Computed values

According to HSE06 ΔSCF on r2SCAN+rVV10 geometries, a Si atom (in ClH2Si; bonded to 2 H and Cl, and to O of the surface) of reacted SiH2Cl2 (split into ClH2Si (on Cu and O) and Cl (on Cu)) on bare Cu2O(111) (coverage 0.81 per nm²) (remark: not checked against measurements; another termination may be more stable; the surface is metastable, as it has a lower form; includes a rearrangement of the slab; other products may be lower; less sure, as electrons probably drifted into a level that the hole pulls down) has a Si 2p3/2 BE shift relative to gas-phase SiH2Cl2 (Si bonded to 2 H and 2 Cl) of -1.34 eV.

According to r2SCAN ΔSCF on r2SCAN+rVV10 geometries, a Si atom (in C3H9Si; bonded to 3 C, and to O of the surface) of reacted SiMe3Cl (split into C3H9Si (on O) and Cl (with no bond to the surface)) on amorphous Ta2O5 with 4.7 OH groups/nm² (adsorption density 0.79 nm⁻²) (remark: not checked against measurements; one small patch, and a learned potential made the glass; the surface is metastable, as it has a lower form; other products may be lower) has a Si 2p3/2 BE shift referenced to Si attached to 3 C and one Cl in chlorotrimethylsilane vapor of -1.93 eV, a ground-state (initial-state) contribution to the Si 2p3/2 binding-energy shift relative to Si bonded to 3 C and Cl in gaseous SiMe3Cl of -0.90 eV and a final-state (screening) part of the Si 2p3/2 shift relative to Si bonded to 3 C and Cl in gaseous SiMe3Cl of -1.03 eV.

At the r2SCAN ΔSCF on r2SCAN+rVV10 geometries level, a Si atom (bonded to 3 Cl, and to Ta of the surface) of intact adsorbed Si2Cl6 on clean, distorted cubic TaN(100) surface (adsorption density 0.65 nm⁻²) (remark: not checked against measurements; the thin slab distorts; the surface is metastable, as it has a lower form; partly dissociated, with a bond stretched by over 18%; the slab is probably too thin, so it may be 0.4 eV off) shows a vacuum-referenced Si 2p3/2 binding-energy shift (work function of the adsorbate-free surface added) vs. gas-phase Si2Cl6 (Si bonded to 3 Cl and Si) of -3.88 eV, an initial-state term of ΔEB(Si 2p3/2) relative to Si bonded to 3 Cl and Si in gaseous Si2Cl6 (adsorbate-free work function φ added to the surface EB) of -1.07 eV and a final-state contribution ΔE_final to the Si 2p3/2 BE shift from Si bonded to 3 Cl and Si in gaseous Si2Cl6 (vacuum-referenced by adding the adsorbate-free surface's work function) of -2.81 eV.

At the RPBE ΔSCF on r2SCAN+rVV10 geometries level, a Si atom (in Cl3Si; bonded to 3 Cl, and to Ti of the surface; one of 2 alike) of the adsorbed product of the step Si2Cl6 → SiCl3* + SiCl3* (SiCl3 = trichlorosilyl) on pristine TiN (100) facet (adsorption density 0.86 nm⁻²) (remark: not checked against measurements; the product may have lower forms) shows a vacuum-referenced Si 2p3/2 binding-energy shift (work function of the adsorbate-free surface added) vs. gas-phase Si2Cl6 (Si bonded to 3 Cl and Si) of -4.50 eV.